Simulation summary

## MoSi₂ (moly disilicide) [I4/mmm], suspended (110)-oriented film, 1.13 nm in thickness,, thickness: 5 atomic layers, top-side adsorbate: ordered N at 5.6 atoms/nm², temperature: 300 K, transport direction: [11̄0]
r²SCAN results
remark: not checked against measurements
ballistic conductance per width: 3.40 G₀/nm
ballistic conductance per cross-sectional area: 0.232 ×10¹⁵ S/m²
ratio to the bulk's ballistic conductance per area: 2.07
ratio to the bulk's conductivity (at the same constant relaxation time): 0.935
ratio to the clean film's ballistic conductance (along the same crystal direction): 0.608

## monoclinic zirconium(IV) oxide, Zr-site Cu, charge 0, spin 1/2, about C1 symmetry, nucleus: Zr with 7 O at 2.05 to 2.28 Å, 2.11 Å from the atom with the most spin
DD-PBE0 on HSE06 geometries results
remark: not checked against measurements
quadrupole coupling eQVzz/h of ⁹¹Zr: -20.3 MHz

## amorphous indium gallium oxide with an atomic In:Ga ratio of 1:1, O atom (neighbours In at 2.12 Å (which has 4 O), In at 2.19 Å (5 O), In at 2.27 Å (7 O), In at 2.28 Å (5 O); 2.64 Å from the defect) at an O vacancy (charge +1; the missing O was bonded to 2 In and 1 Ga; nearest metals Ga at 2.0 Å, In at 2.1 Å, In at 2.2 Å, Ga at 3.7 Å and In at 3.7 Å)
LAK on r2SCAN geometries results
remark: not checked against measurements; a learned potential made the glass; this form is never the stable one in HSE06
isotropic ¹⁷O hyperfine coupling: -76.0 MHz
principal ¹⁷O hyperfine value (smallest in size): -64.0 MHz
principal ¹⁷O hyperfine value (middle in size): -65.0 MHz
principal ¹⁷O hyperfine value (largest in size): -99.0 MHz

## amorphous multicomponent oxide with In, Ga and Zn cations in a mole ratio of 5:1:3, O atom (bonded to 2 In and 2 Zn; to 2 In and 3 Zn without the defect; 3.06 Å from the defect) at interstitial H (charge -1; as a hydroxyl; nearest metals Zn at 2.6 Å, In at 2.6 Å, Zn at 3.0 Å, In at 3.0 Å and In at 3.2 Å)
r²SCAN results
remark: not checked against measurements; a learned potential made the glass; it may ionize in a larger cell; metals trap two of the electrons, and in HSE06 such forms are almost never as stable as charge +1; includes a lasting rearrangement of the glass; without the cell's charged background, about 0.2 eV higher per unit of positive charge; with the core hole its sign may differ
initial-state O 1s binding-energy shift (relative to its element's mean in the defect-free film): -0.09 eV
initial-state O 1s binding-energy shift (relative to the same atom without the defect): 0.14 eV

## amorphous InGaZnO₄ cooled from the melt at 3 K/ps, O atom (bonded to 2 In and 2 Ga at 1.88 to 2.41 Å), non-defective cell, melt-quench realization 7
r2SCAN with semicore states results
remark: such values missed their lab check; a learned potential made the glass
quadrupole coupling C_Q of ¹⁷O: -3.96 MHz

## zinc blende ZnS, S-site P, lowest formation energy configuration for each q
r²SCAN results
remark: not checked against measurements
relaxation volume (charge +1, Fermi level at the valence band top): 17.1 Å³
relaxation volume (charge +1, Fermi level at the conduction band bottom): 26.4 Å³
slope of the formation energy with tensile biaxial strain in the (001) plane (charge +1, Fermi level at the valence band top, minimum over orientations): -111 meV/%
slope of the formation energy with tensile biaxial strain in the (001) plane (charge +1, Fermi level at the valence band top, maximum over orientations): 20 meV/%
slope of the formation energy with tensile strain under uniaxial stress along [110] (charge +1, Fermi level at the valence band top, minimum over orientations): -57 meV/%
slope of the formation energy with tensile strain under uniaxial stress along [110] (charge +1, Fermi level at the valence band top, maximum over orientations): 47 meV/%

## the third intermediate in the aqueous cleavage of the Si-N bond of Si(OH)-NH at a corner of the cage Si4(NH)6, whose other corners bear H (a cluster model of silicon nitride) by water (helped by H3PO4), 3 further explicit waters, etchant at 1 mol/L, associative path; at this point: adduct
ωB97M-V/SMD//B3LYP-D4 results
Si-N Wiberg bond order (bond to the leaving group): 0.43
intrinsic atomic orbital charge on the central Si: 1.73 e
intrinsic atomic orbital charge on the leaving N: -0.94 e

## antipolar o-HfO₂ (Pbca) with Ti substituted at 3.12% of the cation sites, unstressed, disorder represented by a single Hf₃₁TiO₆₄ quasirandom cell
r2SCAN+rVV10 results
mean Bader charge of Ti: 2.36 e
mean Bader charge of Hf: 2.73 e
mean Bader charge of O: -1.36 e

## gaseous NiH⁻, triplet, anion of: nickel monohydride
ωB97M-V//ωB97X-D3(BJ) results
remark: the singlet is spin-contaminated, so the true gap is probably about twice this; a ground state's spin is unsure
electronic energy of the singlet relative to the triplet: 0.18 eV

## zinc-blende GaSb [F-43m], Hf on Ga's site
DD-RSH-CAM results
distance from the Hf atom to its nearest neighbour, Sb (charge +1): 2.76 Å
displacement of the Hf atom from the lattice site (charge +1): 0.19 Å
distance from the Hf atom to its nearest neighbour, Ga (charge 0): 2.81 Å
displacement of the Hf atom from the lattice site (charge 0): 2.44 Å
distance from the Hf atom to its nearest neighbour, Ga (charge -1): 2.79 Å
displacement of the Hf atom from the lattice site (charge -1): 2.47 Å

## gas-phase ion-pair formation e⁻ + AuMe(C2H4) → Au(C2H4)⁺ + CH3⁻ + e⁻
ωB97M-V//ωB97X-D3(BJ) results
remark: not checked against measurements
thermochemical threshold energy at 0 K: 9.89 eV

## Cu (copper) [Fm3̄m], suspended (111)-oriented film, 2.27 nm in thickness,, number of atomic layers N = 11
RPBE on rescaled r2SCAN geometries results
density of states at the Fermi level: 0.321 states/(eV atom)